Computed values

Within r²SCAN, orthorhombic TaNbO₄(010) (Cmmm) is found to have a work function φ of 3.85 eV.
tetragonal Ta₄MoC₄(001) (I4/m) was studied in r²SCAN, where its work function φ equals 3.72 eV.
Within r2SCAN+rVV10, A15 Nb₃Ir(210) is found to have a work function φ of 4.22 eV.
Within r2SCAN+rVV10, the (0001) surface of Ge2Te3 (P-31m) is found to have a work function φ of 5.06 eV.
orthorhombic YRuAl(100) (Pnma) was studied in r2SCAN+rVV10, where its work function φ equals 3.09 eV.
orthorhombic Lu₃Pd₂Ga₉(100) (Immm) was studied in GGA-PBEsol, where its work function φ equals 4.30 eV.
Within r²SCAN, orthorhombic CaPtAl(112) (Pnma) is found to have a work function φ of 3.41 eV.
tetragonal Ti₄TaIr(203) (P4/mmm) was studied in r²SCAN, where its work function φ equals 3.78 eV.
Within r²SCAN, orthorhombic ScNiZn(112) (Pnma) (no spin) is found to have a work function φ of 3.91 eV.
Within r²SCAN, orthorhombic La₃Rh₄P₄(001) (Immm) is found to have a work function φ of 2.13 eV.
tetragonal Ni₃Pt₄Al(114) (I4/mmm) (no spin) was studied in r²SCAN, where its work function φ equals 5.28 eV.
Within r2SCAN+rVV10, trigonal vanadium hemicarbide(011̄2) (P3̄m1) is found to have a work function φ of 4.07 eV.
orthorhombic V₅Si₄(010) (Pnma) was studied in r²SCAN, where its work function φ equals 4.86 eV.
The (21-31) surface of La3Ir2 (R-3) was studied in GGA-PBEsol, where its work function φ equals 2.93 eV.
tetragonal LiGd₄Pd₂Sb(001) (I4/mcm) was studied in r²SCAN, where its work function φ equals 3.93 eV.
Within r²SCAN, the (110) surface of L12 ScIr3 (Pm-3m) is found to have a work function φ of 4.42 eV.
Within r²SCAN, C40 titanium disilicide(101̄0) (P6₂22) is found to have a work function φ of 3.82 eV. When TiSi2 (Fddd) is measured, the work function is 3.95 eV.
The (110) surface of Ag2Te2Se (R-3m) was studied in r2SCAN+rVV10, where its work function φ equals 5.30 eV.
Within r²SCAN, the (211) surface of Nb6OsPd (Pm-3) is found to have a work function φ of 3.91 eV.
Within RPBE, the (104) surface of Co3Pd5 (P4/mmm) is found to have a work function φ of 4.72 eV.
Within r²SCAN, AlB2-type lutetium diboride(0001) (P6/mmm) is found to have a work function φ of 3.34 eV.
monoclinic Si₄TeS(010) (P2/c) was studied in r2SCAN+rVV10, where its work function φ equals 4.61 eV.
trigonal Mn₂Ga₂Si(112̄0) (P3̄m1) was studied in r²SCAN, where its work function φ equals 4.56 eV.
rhombohedral Pt₂CuSn₄(0001) (R3̄m) was studied in r2SCAN+rVV10, where its work function φ equals 4.43 eV.